Sc3Co2Ga (P4/mmm), -1.2% uniaxial strain along [001] by DFT-LDA -> mean density of states in a window of roughly ±0.2 eV centred on EF 0.622 states/eV per atom, spin polarisation near the Fermi level 11.53 %, largest on-site spin moment 0.351 μ_B
SrLiO2 (P4/mmm) by AM05 (remark: doubtful: it includes the strain energy of another functional's geometry) -> ΔEf -2.00 eV/atom
ZrNi2Ag3 (P6/mmm) by DFT (PBEsol) -> volume 16.2 A^3/atom
ZnGa2S4 (C2/m) by rVV10 -> largest normal-mode wavenumber at the simulation cell's Brillouin-zone center 433.5 cm-1